DFT results

La2RuIrIn4 (Amm2) by DFT (r2SCAN) → second-order elastic constant C11 93.1 GPa, second-order elastic constant C12 87.5 GPa, second-order elastic constant C13 64.1 GPa, second-order elastic constant C22 122 GPa, second-order elastic constant C23 47.6 GPa, second-order elastic constant C33 133 GPa
CeCaLi6O6 (P-31c, #163) by DFT (r2SCAN) → Ce 5d orbital occupancy per atom 1.6, Ce 5d-band center vs. VBM (occupied states) -2.02 eV, Ce 4f orbital occupancy per atom 0.9, Ce 4f-band center vs. VBM (occupied states) -0.67 eV, O 2p orbital occupancy per atom 5.2, O 2p-band center vs. VBM (occupied states) -1.14 eV
Ca2Au2Al6Si3 (I4mm) by DFT (r2SCAN) → bulk modulus 87 GPa
GaY3C3 (Pmma, #51) by DFT (r2SCAN) → ε′(633 nm) 3.3, imaginary permittivity ε″ at 633 nm 10